Calculations on S on Si's site with added H near the interface of Si3N4 on Si(001) (3.3 Å into the Si from interface 1) with r²SCAN (remark: one site in one model; includes a wider rearrangement of the stack; the same calculation in HSE06 missed its lab check) yield an energy of the +1/0 charge transition level above the valence-band maximum of silicon of 0.38 eV and an energy of the 0/-1 charge transition level above the valence-band maximum of silicon of 0.70 eV.

Calculations on the O atom (of those within 4 Å) whose 1s level changes most at an O vacancy (charge +2) in a-InZnO (In:Zn = 1:2) with r2SCAN with half a core hole (remark: such values missed their lab check; a learned potential made the glass; some sites aren't minima in HSE06; some sites include a lasting rearrangement of the glass) yield an O K-edge absorption centroid shift relative to the same atom without the defect, averaged over the 10 sites coordinated by 1 In and 3 Zn of -0.24 eV and an O K-edge XAS centroid shift versus the same atom in the defect-free cell, averaged over 5 sites with 4 Zn neighbours of -0.19 eV.

With r2SCAN+rVV10, we obtain for the band of the rock of CH3 bonded to C (mixed with the rock of CH3 bonded to N; C-C stretch of CH3 bonded to C; the highest in wavenumber of 3 such; 2 modes per cell) at the reacting site after the step Ge-H* + Hf(NEtMe)4 → Ge-Hf(NEtMe)3* + HNEtMe on dimerized Ge(100) slab (2×1 reconstruction, one terminal H per dimer atom) (1.3 nm² surface cell) (remark: not checked against measurements; the product may have lower forms) an infrared band strength per cell for out-of-plane polarisation of 0.1 km/mol.

With optB88-vdW//rev-vdW-DF2, we obtain for the reaction CO2* → CO* + O* on Ir(211) precovered with 9.1 O per nm² (1.09 nm² cell) (remark: not checked against measurements; the layer rearranges into a higher form than its reference, and a lower one may exist; the layer has a lower arrangement that the search missed; the search may have missed a lower arrangement of the layer) a ΔE_rxn (species adsorbed separately) of 0.45 eV.

Calculations on Ga-site Bi in ordered Ga₀.₅Al₀.₅Sb [P4̄m2, No. 115] (ordered alloy) with DD-RSH-CAM (remark: a charge may not be stable) yield a highest stable charge state of 2 e.

With optB88-vdW on rev-vdW-DF2 geometries, we obtain for an ordered monolayer of the carboxylic acid C19H38O2 (R-COOH → RCOO* + H*, R = octadecyl, H* on a surface anion) on pristine α-Al₂O₃(0001) (1-molecule cell, 2.56 molecules/nm²) (remark: this kind of calculation missed its lab check; such changes were mostly too negative) a work function shift ΔΦ on coating (vacuum-level step, excluding band bending) of -0.93 eV.

Calculations on vacancy-assisted Hf migration in Al₃Sc [Pm3̄m, No. 221] (from substitutional Hf on the Al sublattice plus an Al vacancy, the most stable pair having Hf on an Sc site) with RPBE on r2SCAN geometries (remark: not checked against measurements; the host rearranges differently round the pair and the lone vacancy) yield an E_b(solute–vacancy), with E_b > 0 for attraction of 0.30 eV.

Calculations on Ca-doped InSb (F-43m, 4.5×10²⁰ cm⁻³, 3.12% of In sites substituted) (periodic doping, neutral charge state, lattice vectors held at pristine r2SCAN+rVV10 values, SOC off) with HSE06 on r2SCAN geometries (remark: not checked against measurements) yield a ratio of free-hole concentration to dopant concentration of 1 and a computed host bandgap before doping of 0.317 eV.

Calculations on an O atom (bonded to 2 In and 2 Zn; 3.66 Å from the defect) at an O vacancy with one H 2.3 Å away (charge -1; as H on metal; the missing O was bonded to 1 In and 3 Zn; the metals nearest to the vacant site are In at 1.9 Å, Zn at 2.0 Å, Zn at 2.2 Å, Zn at 2.2 Å and In at 3.0 Å) in amorphous In-Zn oxide (In:Zn = 1:1) with r²SCAN (remark: not checked against measurements; a learned potential made the glass; it may ionize in a larger cell; metals trap two of the electrons, and in HSE06 such forms are almost never as stable as charge +1; without the cell's charged background, about 0.2 eV higher per unit of positive charge; with the core hole its sign may differ) yield an initial-state O 1s core-level binding energy shift relative to the O average in the defect-free film of 0.46 eV and an initial-state O 1s core-level binding energy shift relative to the same atom in the defect-free structure of 0.05 eV.

Calculations on the aqueous oxidation of the Si-H bond of Si(SiH₃)F₂-H (a cluster model of silicon) by H₂O₂ with NH₃ (stepwise oxidation mechanism, with 3 additional explicit waters, etchant as a preformed complex at 1 M) with ωB97M-V/SMD//B3LYP-D4 (remark: this method missed its lab check) yield a ΔG_RC relative to isolated reactants (T = 25 °C) of 24.5 kJ/mol, a G(TS1) − G(separated reactants) for Si–O bond formation with H transfer at 25 °C of 26.4 kJ/mol, a G_rel of the intermediate (adduct, 25 °C, separated reactants as reference) of -15.9 kJ/mol and a Gibbs free energy of the product complex relative to the separated reactants at 25 °C of -474.0 kJ/mol.

Calculations on H_i in a-Sn-Zn-O (Sn:Zn = 1:1) (realization no. 5 of the 155-atom cell) with HSE06 (relaxed in HSE06) (remark: a learned potential made the glass; the activation energy is too high, to judge by measurements on In-Ga-Zn oxides) yield a migration energy for long-range transport measured from the global-minimum site, charge state +1 of 1.24 eV.

With rev-vdW-DF2, we obtain for the band of the rock of CH3 bonded to N (mixed with the antisymmetric N-C stretch of CH3 bonded to N; the 2nd highest in wavenumber of 3 such; 8 modes per cell) at the reacting site after the step Zn-O-H* + Hf(NMe2)4 → Zn-O-Hf(NMe2)3* + HNMe2 (earlier: ZnMe2 binds at O-H and loses Me as CH4, then H2O replaces the grafted group's Me with OH, releasing CH4) on OH-terminated α-cristobalite SiO₂(101) with 4.9 single Si-OH groups per nm² (1.6 nm² surface cell) (remark: such values missed their lab check in r2SCAN+rVV10; the product may have lower forms) an intensity-weighted band centre (harmonic) of 1089 cm^-1.